DFT results

Formula, System, Functional, Remark, ¹⁷O quadrupole coupling C_Q (eQV_zz/h) [MHz], Asymmetry parameter η of the electric field gradient tensor
amorphous InGaZnO4 of low density (5.53 g/cm³), "O atom (neighbours Zn at 1.91 Å (which has 3 O), Ga at 1.93 Å (4 O), Zn at 2.12 Å (4 O), In at 2.26 Å (5 O); 2.48 Å from the defect) at an O vacancy (charge +2; the missing O was bonded to 2 In and 1 Zn; nearest metals In at 2.2 Å, In at 2.4 Å, Zn at 2.6 Å, Zn at 3.7 Å and Zn at 3.7 Å)", LAK on r2SCAN geometries, such values missed their lab check; a learned potential made the glass, 2.60, 0.80
non-crystalline In–Ga–Zn oxide with [In]:[Ga]:[Zn] = 4:2:3, "O atom (bonded to 1 In, 1 Ga and 1 Zn; 3.61 Å from the defect) at an O vacancy (charge 0; the missing O was bonded to 2 In and 1 Ga; nearest metals Ga at 1.6 Å, In at 1.8 Å, In at 1.9 Å, In at 3.1 Å and Ga at 3.3 Å)", DFT (r2SCAN), such values missed their lab check; a learned potential made the glass, 4.65, 0.23
non-crystalline In–Ga–Zn oxide with [In]:[Ga]:[Zn] = 2:2:1, "O atom (bonded to 3 In and 1 Zn at 2.12 to 2.34 Å), defect-free, quenched sample 2", DFT (r2SCAN), such values missed their lab check; a learned potential made the glass, -2.63, 0.21